Computed values

CsGaTi$_2$O$_6$ (0 1 0) surface (Immm, #71) by r2SCAN+rVV10 → ionisation potential from a semi-local functional 3.42 eV, semi-local DFT electron affinity (EA) -0.08 eV
NdBe$_2$BN$_3$H (Ama2, #40) by r2SCAN → formation energy -1.1 eV atom⁻¹
La2Y7HgN9 (P4/mmm) by r2SCAN → formation energy -1.7 eV atom⁻¹
Na$_2$SrLa$_2$CdTe$_2$O$_{12}$ (P1, #1) by r2SCAN → average volume per atom 13 A^3/atom
tetragonal Fe3B (I-4), (001) surface by r2SCAN → γ$_{surf}$ 2.7 J/m^2
Pb$_2$Zr$_{11}$N$_{10}$ (P$\bar{3}$m1, #164) by r2SCAN → Wulff-averaged surface energy 0.25 J/m^2, surface area fraction of the dominant form on the equilibrium crystal shape 90 %, flatness of the Wulff polyhedron 16.41, equilibrium crystal shape (ECS) elongation 1, sphericity of the equilibrium crystal shape 0.33
TiNbMoN$_3$ (11$\bar{2}$0) surface (R3, #146) by r2SCAN → γ$_{surf}$ 3.0 J/m^2
YInSe$_2$ (R$\bar{3}$m, #166) by r2SCAN → net magnetic moment μ 0.0 Bohr magnetons per atom